Calculated properties

compound; symmetry; system; theory; remark; result
Ru(0001), with a quarter layer of O in hcp hollows (2×2); -; "O atom (bonded to C and Si, and to Ru of the surface; one of 2 alike) of intact adsorbed Si(OEt)4, coverage 0.99 per nm²"; r2SCAN ΔSCF on r2SCAN+rVV10 geometries; its lab check passed, but had no case like this; O 1s XPS peak position on a Fermi-referenced binding-energy scale calibrated with one measured line 532.43 eV
tetragonal PbTiO3(001) film (space group P4mm) between two short-circuited MoO2-terminated SrMoO3(001) electrodes; -; 17 cation planes thick, ending in PbO, cubic perovskite SrMoO3 strained to fit the film, abrupt single-domain model, planes counted from the interface that the polarization points away from; r2SCAN+rVV10; not checked against measurements; "DOS at the Fermi level in cation layer 13 0.0074 per eV per cation; DOS at the Fermi level in cation layer 14 0.77 per eV per cation; DOS at the Fermi level in cation layer 15 0.016 per eV per cation; DOS at the Fermi level in cation layer 16 0.96 per eV per cation; DOS at the Fermi level in cation layer 17 0.038 per eV per cation"
the reaction Si2H6* → 2 SiH3* on Si-terminated tetragonal MoSi2(112) precovered with 16.9 Si per nm²; -; 1.24 nm² cell; optB88-vdW//rev-vdW-DF2; "the same calculation in rev-vdW-DF2 missed its lab check on clean surfaces' barriers; the layer has a lower arrangement that the search missed; the surface itself rearranges; counts from the reactant's rearranged layer"; "TS energy vs. gas-phase reactant 0.37 eV; transition-state destabilisation relative to the clean surface, both energies referenced to the gas (positive = less stable) 0.16 eV"
stack of α-In2Se3-type Ga2Se3 (fourfold side up), α-In2Se3-type Ga2Se3 (fourfold side up) and α-In2Se3-type Ga2Se3 (fourfold side down) (bottom to top) in AcBbA BaCcB CaAbC stacking; -; stacking notation starts at the bottom, capitals mark anions; LDA; "not checked against measurements; rough, as the gap is nearly or fully closed"; "electrostatic potential offset between vacuum plateaus (top minus bottom) 739.8 mV; 2D electric polarization along the upward surface normal 6.550 pC/m"
breaking of the Ge-O bond in a cluster model of GeO2, Ge(OH)F2-OGe(OH)3, on reaction with HF in the aqueous phase; -; 3 added explicit waters, c(etchant) = 1 mol/L, along the associative path; LC-ωPBE-D3(BJ)/SMD//B3LYP-D4; this method missed its lab check; "free energy of TS5 (Ge-O bond breaking) at 25 °C with respect to the separated reactants 18.6 kJ/mol; G_rel of the product complex (25 °C, reference: infinitely separated reactants) -10.2 kJ/mol"
gaseous ZnMeI; -; name: iodo(methyl)zinc; r2SCAN-D4//ωB97X-D3(BJ); this method's mean absolute error is over its lab check's limit; first vertical ionization energy 9.47 eV
gas-phase dissociative electron attachment e⁻ + AlMe2(CF3) → AlMe(CF3) + CH3⁻; -; -; CCSD(T)//ωB97X-D3(BJ); not checked against measurements; 0 K thermochemical threshold energy 3.53 eV
wurtzite GaN; -; Ge substituting for Ga paired with a Ga vacancy (Ge_{Ga}–V_{Ga}), charge 0, spin 1, about C1 symmetry, nucleus: Ga with 4 N at 1.92 to 1.95 Å, 1.92 Å from the atom with the most spin, the lower in isotropic coupling's size of 2 such; PBEsol on HSE06 geometries; the isotropic part lacks core polarization; "A_iso(⁶⁹Ga) -41.5 MHz; axial hyperfine coupling constant b of ⁶⁹Ga (with A∥ = a + 2b) 0.81 MHz"
ferroelectric LiNbO3; -; C substituting for Nb (C_{Nb}), using elemental reference phases for the atomic chemical potentials; HSE06; "a hybrid suits this metal reservoir poorly; not checked against measurements"; "defect formation energy E^f for a mid-gap Fermi level 6.65 eV; preferred defect charge q with the electron chemical potential at mid-gap -1 e; formation energy in the +3 charge state with the Fermi level at the valence band maximum 2.68 eV; formation energy in the -1 charge state with the Fermi level at the valence band maximum 9.26 eV"
amorphous In-Zn-O with In:Zn = 1:3; -; "In atom (neighbours O at 2.09, 2.10, 2.16, 2.17 and 2.18 Å; H at 2.03 Å; nearest metal Zn at 2.99 Å; 2.03 Å from the defect) at an O vacancy holding two H (charge +1; as two H on metals; the missing O was bonded to 2 In and 2 Zn; nearest metals Zn at 1.8 Å, Zn at 2.4 Å, In at 2.5 Å, In at 2.6 Å and Zn at 2.7 Å)"; LAK on r2SCAN geometries; "a learned potential made the glass; the structure isn't a minimum in HSE06; this form is never the stable one in HSE06"; "s-orbital spin population in the atom's PAW sphere -0.003 electrons; p spin population ρ_p inside the atom's PAW sphere 0.008 electrons; d-orbital spin population in the atom's PAW sphere 0.016 electrons"
La2Ni2In; Pbam; after r2SCAN structural relaxation, unit cell with c < a < b; PBEsol; -; v_F (Fermi-surface average) 3.37 ×10⁵ m/s
oxygen at the coincidence-lattice interface of copper (111) with the titanium-terminated (111) face of TiN; -; interfacial solute density of one atom per 0.66 nm², 4:3 surface cells in coincidence at 30°, TiN side strained by -2.4% and -2.4%; r2SCAN; "this method missed its lab check; an idealized interface, with no sites tried inside the TiN; the conductor would break within itself first"; "Rice-Wang change in work of separation per solute atom, solute on the Cu fracture surface (negative if embrittling) 1.20 eV; change in work of separation per unit area (solute on the Cu fracture surface) 0.29 J/m^2"
quartz (SiO2); P3_221; F substituting for O paired with F substituting for O (F_{O}–F_{O}), charge -1, spin 1/2, about C1 symmetry, nucleus: F with 1 Si at 1.58 Å, part of the defect, 3.09 Å from the atom with the most spin; HSE06; "this charge is never the stable one; in a test radical the isotropic part was over 25% off the all-electron value"; "principal value of A(¹⁹F) with the smallest magnitude -0.93 MHz; intermediate-magnitude principal value of the ¹⁹F hyperfine tensor 1.59 MHz; largest-magnitude principal value of the ¹⁹F hyperfine tensor -1.79 MHz; core-polarization contribution to the isotropic ¹⁹F hyperfine constant -0.04 MHz"
β-Si3N4(0001) surface with initial F and NH coverages of 6.0 and 6.0 nm⁻², respectively, after uptake of 5.3 HF per nm²; -; cell area 1.50 nm²; r2SCAN+rVV10; "a rebuilt layer, which a real surface needn't reach; from a provisional projection"; "avg. ICOHP (Si–N back bonds, intact), before modification, surface Si binding 1 added F -8.06 eV; average Si-N back-bond ICOHP after surface modification (unbroken bonds, surface Si with 1 added F) -8.37 eV"
Si–O bond cleavage in Si(OH)F2-OSiH3 (a cluster model of SiO2) by F⁻ in aqueous solution; -; 1 M etchant, 2 more waters treated explicitly, associative channel, distinct from the lowest-lying path found; PBE0-D3(BJ)/SMD//B3LYP-D4; this method missed its lab check; Gibbs free energy of activation ΔG‡ at 25 °C for the greatest climb from the reactants or any previously reached minimum 71.6 kJ/mol
amorphous In-Ga oxide (In:Ga = 3:1); -; "O atom (neighbours In at 2.01 Å (which has 4 O), In at 2.13 Å (6 O), In at 2.23 Å (6 O); 2.6 Å from the defect) at an O vacancy (charge +1; the missing O was bonded to 4 In; nearest metals In at 2.2 Å, In at 2.3 Å, In at 2.3 Å, In at 2.4 Å and In at 3.6 Å)"; LAK on r2SCAN geometries; "not checked against measurements; a learned potential made the glass; it may ionize in a larger cell; this form is never the stable one in HSE06"; "¹⁷O isotropic hyperfine coupling constant -42.2 MHz; smallest-magnitude principal component of the oxygen-17 hyperfine interaction -34.3 MHz; intermediate-magnitude principal value of the ¹⁷O hyperfine tensor -34.8 MHz; ¹⁷O HFC tensor principal value of greatest magnitude -57.4 MHz"
Al(110) surface carrying 13.3 adsorbed iodine atoms per nm², with no termination before adsorption; -; removal of one surface atom as Al(g), cell area 0.90 nm²; rev-vdW-DF2//r2SCAN+rVV10; "not checked against measurements; a rebuilt layer, which a real surface needn't reach; an upper bound"; lowest-energy removal cost among the sites examined, any ligands taken off the surface 2.31 eV
elementary step Al(CH3)F2* + * → AlF2* + CH3* on W(110); -; -; harmonic transition-state theory on rev-vdW-DF2; "this method missed its lab check on barriers; no saddle, as the path falls straight to the products"; "200 °C forward rate constant, log10(k/s⁻¹) 13.0; 300 °C forward rate constant, log10(k/s⁻¹) 13.0; 400 °C forward rate constant, log10(k/s⁻¹) 12.9; base-10 logarithm of the per-site reverse rate constant in s⁻¹ at 300 °C and unit coverages 9.6; log₁₀ of the surface reaction probability per collision from the gas phase at 300 °C 0.0"
unsupported 8-cation-layer HfO2 (110) slab cleaved from the monoclinic P21/c phase; -; clean surface, 1×2 supercell; r2SCAN+rVV10; "not checked against measurements; the k-mesh can miss a band edge"; χ (bulk CBM, two-surface average) 1.64 eV
bare (110) face of molybdenum; -; reaction phenol → C6H5O* + H* (by C-H scission), supercell area 1.12 nm², p_gas = 10 Pa; transition-state theory on rev-vdW-DF2//r2SCAN+rVV10; "this method missed its lab check on sticking probabilities; assumes that the H is carried off; with estimated vibrations"; "log10 of the site-normalized net reaction rate in s⁻¹ at 150 °C, with competing channels neglected 3.9; log10 of the site-normalized net reaction rate in s⁻¹ at 250 °C, with competing channels neglected 4.4; log10 of the site-normalized net reaction rate in s⁻¹ at 350 °C, with competing channels neglected 4.3; log10 of the site-normalized net reaction rate in s⁻¹ at 450 °C, with competing channels neglected 4.3"
single O atom bound to the Co/Si-terminated CoSi(100) slab already carrying 15.4 extra Si adatoms per nm²; -; A = 1.17 nm²; r2SCAN+rVV10//rev-vdW-DF2; "the same calculation in rev-vdW-DF2 missed its lab check on clean surfaces; the slab's lower magnetic state isn't used"; "energy of formation from H2O(g) and H2(g) -1.51 eV; shift in adsorption energy vs. the clean surface (positive if weaker) -1.06 eV"
YCoGe2; Cmcm; r2SCAN structure, axes c < a < b; HSE06 + Boltzmann transport with a constant relaxation time; "the same calculation in r2SCAN missed its lab check on Hall coefficients for a constant mean free path; so anisotropic that a polycrystal's value can lie far from the mean"; "ordinary Hall coefficient for B ∥ a and ω_cτ ≪ 1 at 295 K (R_H < 0 for electrons) 2.54 ×10⁻¹⁰ m³/C; ordinary Hall coefficient for B ∥ b and ω_cτ ≪ 1 at 295 K (R_H < 0 for electrons) 0.714 ×10⁻¹⁰ m³/C; low-field ordinary R_H (295 K, H ∥ c) 0.188 ×10⁻¹⁰ m³/C; orientationally averaged weak-field ordinary Hall coefficient at 295 K 1.15 ×10⁻¹⁰ m³/C"
YRh2Si2; I4/mmm; -; LAK; not checked against measurements; "areal ballistic conductance for transport normal to the (001) plane 0.582 ×10¹⁵ S/m²; areal ballistic conductance for transport normal to the (100) plane 0.416 ×10¹⁵ S/m²; areal ballistic conductance for transport normal to the (110) plane 0.406 ×10¹⁵ S/m²; areal ballistic conductance for transport normal to the (101) plane 0.440 ×10¹⁵ S/m²; areal ballistic conductance for transport normal to the (111) plane 0.428 ×10¹⁵ S/m²; average Sharvin conductance per unit area over all plane orientations 0.474 ×10¹⁵ S/m²"
the gas-phase silylation SnCl4 + Si2H6 → Sn(SiH3)Cl3 + SiH3Cl; -; -; PBE0-D3(BJ)//ωB97X-D3(BJ); not checked against measurements; ΔH_r(T = 298 K) -55.0 kJ/mol